{"compound": "BLa₇", "space_group": "P3̄1m", "method": "r²SCAN", "theoretical band gap [eV]": 0.00}
{"compound": "BIn₆", "space_group": "P6₃/mmc", "method": "r²SCAN", "theoretical band gap [eV]": 0.00}
{"compound": "HfNi₂O₅", "space_group": "Pnnm", "method": "HSE", "theoretical band gap [eV]": 4.30}
{"compound": "C₄ScTa₄Zr", "space_group": "R3̄m", "method": "r²SCAN", "theoretical band gap [eV]": 0.00}
{"compound": "CrFeO₁₀Si₂Ti₂", "space_group": "C2", "method": "r²SCAN+U", "theoretical band gap [eV]": 0.87}
{"compound": "Ba2AgC", "space_group": "R-3m", "method": "r²SCAN", "theoretical band gap [eV]": 0.00}
{"compound": "MgO₃Tc", "space_group": "R3c", "method": "HSE", "theoretical band gap [eV]": 2.83}
{"compound": "N₅NbNiTi₂", "space_group": "P6̄m2", "method": "r²SCAN", "theoretical band gap [eV]": 0.00}